Ba2Sc2O5 (space group P4/mmm), Pb substituting for Ba (8-fold site), 1 in 8 by AM05 => calculated largest Eg near the Fermi energy 1.960 eV, calculated E_gap (HOMO-LUMO) 1.960 eV
MnGdSi (space group P4/nmm), Si-site As, 1 out of 8 by PBEsol+DMFT => largest screened d-shell local moment in the paramagnetic phase 2.038 Bohr magnetons, largest instantaneous d-shell magnetic moment 2.680 Bohr magnetons
NiBa₂O₄ (space group I4/mmm) by DFT (LDA) => D(E) averaged from about 0.4 eV below to about 0.4 eV above EF 1.060 states/eV per atom
PtRuTa₂ (space group C2/m), (001) surface plane, t_film = 9.7 Å by hybrid DFT (HSE06) (remark: doubtful: it includes the strain energy of another functional's geometry) => surface energy σ 2.38 J/m^2
Au₄Pd₄Cr (space group I4/mmm) by DFT-PBEsol (remark: not the ground state) => D(E) averaged from about 0.4 eV below to about 0.4 eV above EF 0.810 states/eV per atom, near-EF spin polarization 42.97 %, maximum local spin moment 3.156 Bohr magnetons
Ir₈W (space group I4/mmm), (001) surface plane, t_film = 3.8 Å by r2SCAN+SOC => work function 5.49 eV
CoAlGe (space group P4/nmm) by hybrid DFT (HSE06) (remark: doubtful: it includes the strain energy of another functional's geometry) => E_f -0.27 eV atom⁻¹
IrKSe₂ (space group R3̄m) by PET-OMAD-S (machine-learned potential) => compression modulus 62 GPa
BaCaMg (space group C2/m), Zr substituting for Ca, 1 in 12 by TM => D(E) averaged from about 0.4 eV below to about 0.4 eV above EF 1.313 states/eV per atom
SnCo₃Nb₂ (space group P6₃/mmc) by DFT-PBEsol => D(E) averaged from about 0.4 eV below to about 0.4 eV above EF 1.343 states/eV per atom, Hill-averaged shear modulus GH 80.45 GPa, Hill-averaged Young's modulus 215.1 GPa, elastic constant C11 341.0 GPa, elastic constant C12 146.5 GPa, elastic constant C13 160.5 GPa
Al₃CuY₂ (space group P3m1) by DFT-PBEsol => lowest Γ-point phonon frequency excluding acoustic modes (imaginary reported as negative) 90.73 cm-1
Sr₂SbBr (space group R3̄m) by DFT-PBEsol => elastic-constant Debye temperature TD 181.3 K
BiPdMg₂ (space group P4/mmm), (110) surface plane, t_film = 7.0 Å by DFT-PBEsol => D(E) averaged from about 0.2 eV below to about 0.2 eV above EF 0.277 states/eV per atom
PbAgAsS₃ (space group P2₁/c), S-site I (3-fold site), 1 out of 12 by DFT (r2SCAN) => lattice parameter along the a axis 6.101 Å, length of lattice vector b 12.54 Å, unit-cell edge length c 7.700 Å, mean distance between the dopant and its 3 nearest neighbours 3.063 Å, ΔV/V (per-atom volumes) 3.656 %
CaTl2Br4 (space group C2/m) by DFT (LDA) => CBM effective mass 0.53 m_e
Zn₂PdZr₂ (space group P4/mbm), neutral H in an interstitial position, calculated in a cell of 30 atoms by DFT-PBEsol => D(E) averaged from about 0.4 eV below to about 0.4 eV above EF 0.754 states/eV per atom
Zn₃Mg₂S₄Se (space group Imm2), neutral antisite Zn on the S sublattice (site 4 of 4), calculated in a cell of 30 atoms by hybrid DFT (HSE06) => calculated largest Eg near the Fermi energy 1.137 eV, calculated E_gap (HOMO-LUMO) 0.880 eV
ZnN₆ (space group C2), neutral missing N atom (site 6 of 8), calculated in a cell of 42 atoms by SCAN+rVV10 => net spin magnetic moment per cell 1 Bohr magnetons, maximum local spin moment 0.295 Bohr magnetons
PtIrBaO₆ (space group P312) by B3LYP => calculated largest Eg near the Fermi energy 1.473 eV, calculated E_gap (HOMO-LUMO) 1.473 eV, maximum local spin moment 1.234 Bohr magnetons
ZnKP, (11-20) film, thickness of about 8 Å, with substitution of the outermost K by Cs by DFT (LDA) => E_vac − E_VBM 3.17 eV
AlInCu₂S₄ (space group Fmm2) by DFT-PBEsol => strong optical absorption onset E_onset at 10 μm⁻¹ 2.034 eV, reflectivity at 589 nm 25.95 %, index of refraction at 589 nm 2.988, optical extinction coefficient at a wavelength of 589 nm 0.486, index of refraction at 193 nm 2.348, optical extinction coefficient at a wavelength of 193 nm 1.846
NiCoTaSi₃ (space group R3m) by hybrid DFT (HSE06) (remark: doubtful: it includes the strain energy of another functional's geometry) => E_f -0.38 eV atom⁻¹
CaSn2O3 (space group Pnma), sheet, 1 layer by SevenNet-0+D3(BJ) (machine-learned potential) => E_f -1.90 eV atom⁻¹
W₃NbSi₈ (space group P4/mmm), neutral missing Si atom (site 2 of 4), calculated in a cell of 48 atoms by hybrid DFT (HSE06) => D(E) averaged from about 0.4 eV below to about 0.4 eV above EF 0.221 states/eV per atom